Computed values

Mn12Zn4CN3 (P4/mmm) by DFT-r2SCAN (remark: metallic, and in good metals electrons carry most of the heat) → B/G 1.51, speed of longitudinal sound waves 6.03 km s⁻¹, vt 3.58 km s⁻¹, average elastic wave velocity vm 3.96 km s⁻¹, Debye temperature TD 510 K, minimum lattice thermal conductivity κ_min 1.4 W/(m K)
La6Si7Br3 (Pmmn) by DFT-r2SCAN (remark: metallic, and in good metals electrons carry most of the heat) → B/G 1.73, speed of longitudinal sound waves 4.60 km s⁻¹, vt 2.63 km s⁻¹, average elastic wave velocity vm 2.92 km s⁻¹, Debye temperature TD 293 K, minimum lattice thermal conductivity κ_min 0.62 W/(m K)
GaZnCu2Y4 (R-3m) by DFT-r2SCAN (remark: metallic, and in good metals electrons carry most of the heat) → B/G 1.93, speed of longitudinal sound waves 4.52 km s⁻¹, vt 2.50 km s⁻¹, average elastic wave velocity vm 2.79 km s⁻¹, Debye temperature TD 297 K, minimum lattice thermal conductivity κ_min 0.68 W/(m K)
C8H32N4O16P4 (P-1) by r2SCAN+rVV10 → B/G 2.30, speed of longitudinal sound waves 4.02 km s⁻¹, vt 2.11 km s⁻¹, average elastic wave velocity vm 2.36 km s⁻¹, Debye temperature TD 344 K, minimum lattice thermal conductivity κ_min 1.1 W/(m K)
Ni2O7S (Pmn21) by r2SCAN+U → B/G 2.43, speed of longitudinal sound waves 5.94 km s⁻¹, vt 3.06 km s⁻¹, average elastic wave velocity vm 3.43 km s⁻¹, Debye temperature TD 468 K, minimum lattice thermal conductivity κ_min 1.4 W/(m K)
RhW4Ta5 (P4/mmm) by DFT-r2SCAN (remark: metallic, and in good metals electrons carry most of the heat) → B/G 3.18, speed of longitudinal sound waves 4.59 km s⁻¹, vt 2.16 km s⁻¹, average elastic wave velocity vm 2.43 km s⁻¹, Debye temperature TD 283 K, minimum lattice thermal conductivity κ_min 0.76 W/(m K)
AlGe (Cmc21) by DFT-r2SCAN (remark: metallic, and in good metals electrons carry most of the heat) → B/G 1.87, speed of longitudinal sound waves 5.49 km s⁻¹, vt 3.07 km s⁻¹, average elastic wave velocity vm 3.41 km s⁻¹, Debye temperature TD 365 K, minimum lattice thermal conductivity κ_min 0.83 W/(m K)
IrRhMg2 (Fm-3m) by DFT-r2SCAN (remark: metallic, and in good metals electrons carry most of the heat) → B/G 1.99, speed of longitudinal sound waves 4.97 km s⁻¹, vt 2.72 km s⁻¹, average elastic wave velocity vm 3.04 km s⁻¹, Debye temperature TD 369 K, minimum lattice thermal conductivity κ_min 0.96 W/(m K)
C2H4O (P21/c) by r2SCAN+rVV10 → B/G 1.92, speed of longitudinal sound waves 4.00 km s⁻¹, vt 2.22 km s⁻¹, average elastic wave velocity vm 2.47 km s⁻¹, Debye temperature TD 365 K, minimum lattice thermal conductivity κ_min 1.2 W/(m K)
InPtBa2O6 (Fm-3m) by DFT-r2SCAN (remark: metallic, and in good metals electrons carry most of the heat) → B/G 1.92, speed of longitudinal sound waves 5.68 km s⁻¹, vt 3.15 km s⁻¹, average elastic wave velocity vm 3.51 km s⁻¹, Debye temperature TD 434 K, minimum lattice thermal conductivity κ_min 1.1 W/(m K)
RbCdAuS2 (Pcca) by r2SCAN+rVV10 → B/G 2.86, speed of longitudinal sound waves 2.53 km s⁻¹, vt 1.24 km s⁻¹, average elastic wave velocity vm 1.39 km s⁻¹, Debye temperature TD 139 K, minimum lattice thermal conductivity κ_min 0.31 W/(m K)
InPd14Te (P4/mmm) by DFT-r2SCAN (remark: metallic, and in good metals electrons carry most of the heat) → B/G 4.04, speed of longitudinal sound waves 4.43 km s⁻¹, vt 1.91 km s⁻¹, average elastic wave velocity vm 2.16 km s⁻¹, Debye temperature TD 257 K, minimum lattice thermal conductivity κ_min 0.74 W/(m K)
W2CoCl10 (Cc) by r2SCAN+U+rVV10 → B/G 1.80, speed of longitudinal sound waves 2.72 km s⁻¹, vt 1.53 km s⁻¹, average elastic wave velocity vm 1.71 km s⁻¹, Debye temperature TD 175 K, minimum lattice thermal conductivity κ_min 0.38 W/(m K)
Sn2PdCa (Cmcm) by DFT-r2SCAN (remark: metallic, and in good metals electrons carry most of the heat) → B/G 2.43, speed of longitudinal sound waves 3.83 km s⁻¹, vt 1.97 km s⁻¹, average elastic wave velocity vm 2.21 km s⁻¹, Debye temperature TD 230 K, minimum lattice thermal conductivity κ_min 0.53 W/(m K)
V3GaAl (C2/m) by DFT-r2SCAN (remark: metallic, and in good metals electrons carry most of the heat) → B/G 1.49, speed of longitudinal sound waves 6.24 km s⁻¹, vt 3.71 km s⁻¹, average elastic wave velocity vm 4.11 km s⁻¹, Debye temperature TD 503 K, minimum lattice thermal conductivity κ_min 1.3 W/(m K)
Cr2O5 (P212121) by r2SCAN+U → B/G 1.31, speed of longitudinal sound waves 5.43 km s⁻¹, vt 3.34 km s⁻¹, average elastic wave velocity vm 3.68 km s⁻¹, Debye temperature TD 458 K, minimum lattice thermal conductivity κ_min 1.2 W/(m K)
PdPt6Zn5 (Immm) by DFT-r2SCAN (remark: metallic, and in good metals electrons carry most of the heat) → B/G 3.09, speed of longitudinal sound waves 4.31 km s⁻¹, vt 2.05 km s⁻¹, average elastic wave velocity vm 2.30 km s⁻¹, Debye temperature TD 282 K, minimum lattice thermal conductivity κ_min 0.79 W/(m K)
Sr8Bi5Se (I-4) by r2SCAN+rVV10 (remark: metallic, and in good metals electrons carry most of the heat) → B/G 1.94, speed of longitudinal sound waves 3.04 km s⁻¹, vt 1.68 km s⁻¹, average elastic wave velocity vm 1.87 km s⁻¹, Debye temperature TD 169 K, minimum lattice thermal conductivity κ_min 0.33 W/(m K)
Cu5Si2S7 (Cc) by DFT-r2SCAN (remark: metallic, and in good metals electrons carry most of the heat) → B/G 2.50, speed of longitudinal sound waves 5.74 km s⁻¹, vt 2.93 km s⁻¹, average elastic wave velocity vm 3.29 km s⁻¹, Debye temperature TD 377 K, minimum lattice thermal conductivity κ_min 0.96 W/(m K)
YNiRhGa2 (P4/nmm) by DFT-r2SCAN (remark: metallic, and in good metals electrons carry most of the heat) → B/G 3.10, speed of longitudinal sound waves 4.88 km s⁻¹, vt 2.32 km s⁻¹, average elastic wave velocity vm 2.61 km s⁻¹, Debye temperature TD 303 K, minimum lattice thermal conductivity κ_min 0.81 W/(m K)
Ga4Au2YSr (Amm2) by DFT-r2SCAN (remark: metallic, and in good metals electrons carry most of the heat) → B/G 1.72, speed of longitudinal sound waves 4.08 km s⁻¹, vt 2.34 km s⁻¹, average elastic wave velocity vm 2.59 km s⁻¹, Debye temperature TD 284 K, minimum lattice thermal conductivity κ_min 0.66 W/(m K)
Pd3Sr2Sb (R-3m) by DFT-r2SCAN (remark: metallic, and in good metals electrons carry most of the heat) → B/G 2.90, speed of longitudinal sound waves 3.85 km s⁻¹, vt 1.87 km s⁻¹, average elastic wave velocity vm 2.11 km s⁻¹, Debye temperature TD 224 K, minimum lattice thermal conductivity κ_min 0.54 W/(m K)
LaCo2SnSb (P4/nmm) by DFT-r2SCAN (remark: metallic, and in good metals electrons carry most of the heat) → B/G 2.36, speed of longitudinal sound waves 4.41 km s⁻¹, vt 2.30 km s⁻¹, average elastic wave velocity vm 2.57 km s⁻¹, Debye temperature TD 282 K, minimum lattice thermal conductivity κ_min 0.68 W/(m K)
Bi2SnBa5 (Pnma) by r2SCAN+rVV10 → B/G 1.62, speed of longitudinal sound waves 2.67 km s⁻¹, vt 1.55 km s⁻¹, average elastic wave velocity vm 1.72 km s⁻¹, Debye temperature TD 145 K, minimum lattice thermal conductivity κ_min 0.26 W/(m K)
IrF5 (C2/c) by r2SCAN+rVV10 → B/G 1.57, speed of longitudinal sound waves 2.87 km s⁻¹, vt 1.68 km s⁻¹, average elastic wave velocity vm 1.87 km s⁻¹, Debye temperature TD 239 K, minimum lattice thermal conductivity κ_min 0.64 W/(m K)
PtSr2Ba3 (Immm) by DFT-r2SCAN (remark: metallic, and in good metals electrons carry most of the heat) → B/G 1.74, speed of longitudinal sound waves 2.41 km s⁻¹, vt 1.38 km s⁻¹, average elastic wave velocity vm 1.53 km s⁻¹, Debye temperature TD 121 K, minimum lattice thermal conductivity κ_min 0.20 W/(m K)
Nb3CoS6 (P6322) by DFT-r2SCAN (remark: metallic, and in good metals electrons carry most of the heat) → B/G 1.38, speed of longitudinal sound waves 5.79 km s⁻¹, vt 3.51 km s⁻¹, average elastic wave velocity vm 3.88 km s⁻¹, Debye temperature TD 445 K, minimum lattice thermal conductivity κ_min 1.1 W/(m K)
Rh3Tl2RbF12 (R-3m) by DFT-r2SCAN → B/G 2.22, speed of longitudinal sound waves 3.03 km s⁻¹, vt 1.60 km s⁻¹, average elastic wave velocity vm 1.79 km s⁻¹, Debye temperature TD 211 K, minimum lattice thermal conductivity κ_min 0.54 W/(m K)
hexagonal YO3H3 by DFT-r2SCAN → B/G 2.35, speed of longitudinal sound waves 5.78 km s⁻¹, vt 3.02 km s⁻¹, average elastic wave velocity vm 3.37 km s⁻¹, Debye temperature TD 490 K, minimum lattice thermal conductivity κ_min 1.6 W/(m K)
AlZnAg3Mg (Cmcm) by DFT-r2SCAN (remark: metallic, and in good metals electrons carry most of the heat) → B/G 3.31, speed of longitudinal sound waves 4.18 km s⁻¹, vt 1.94 km s⁻¹, average elastic wave velocity vm 2.18 km s⁻¹, Debye temperature TD 255 K, minimum lattice thermal conductivity κ_min 0.69 W/(m K)
Y8PSe3S4 (R-3m) by DFT-r2SCAN (remark: metallic, and in good metals electrons carry most of the heat) → B/G 1.84, speed of longitudinal sound waves 5.49 km s⁻¹, vt 3.08 km s⁻¹, average elastic wave velocity vm 3.43 km s⁻¹, Debye temperature TD 362 K, minimum lattice thermal conductivity κ_min 0.82 W/(m K)
C4H6ClN3Zn (P21/c) by r2SCAN+rVV10 → B/G 2.65, speed of longitudinal sound waves 4.06 km s⁻¹, vt 2.04 km s⁻¹, average elastic wave velocity vm 2.28 km s⁻¹, Debye temperature TD 307 K, minimum lattice thermal conductivity κ_min 0.92 W/(m K)